DFT results

| Crystal | Symmetry | System | Method | Result |
|---|---|---|---|---|
| Zr3Ta2AlC2 | P3m1 | - | DFT-r2SCAN | density of states within about 0.2 eV of the Fermi level 0.610 states/eV per atom |
| CrCo2 | Cm | - | DFT-PBEsol | density of states within about 0.2 eV of the Fermi level 1.311 states/eV per atom; spin polarisation near the Fermi level 3.67 %; largest spin moment on one atom 0.472 μB |
| RuPt6Ni | P4/mmm | on the lattice of RuIr6Ni | DFT-PBEsol | density of states within about 0.2 eV of the Fermi level 1.487 states/eV per atom; spin polarisation near the Fermi level -6.31 %; shear modulus (Hill average) 129.6 GPa; Young's modulus (Hill average) 348.2 GPa; elastic constant C11 504.5 GPa; elastic constant C12 311.1 GPa |
| PuPt2 | Fd-3m | - | WC | density of states within about 0.2 eV of the Fermi level 2.666 states/eV per atom; spin polarisation near the Fermi level 85.41 %; largest spin moment on one atom 4.893 μB |
| PbSiC2 | Pmm2 | - | DFT-r2SCAN | density of states within about 0.2 eV of the Fermi level 0.303 states/eV per atom |
| PtAu4Cu3 | Pmmm | - | DFT (LDA) | density of states within about 0.2 eV of the Fermi level 0.331 states/eV per atom |
| Hf5Mn4Ru | P4/mmm | - | DFT (LDA) | density of states within about 0.2 eV of the Fermi level 1.079 states/eV per atom; spin polarisation near the Fermi level -4.35 %; largest spin moment on one atom 0.178 μB |
| W2VCo2Si4 | P3m1 | - | DFT-r2SCAN | density of states within about 0.2 eV of the Fermi level 0.263 states/eV per atom |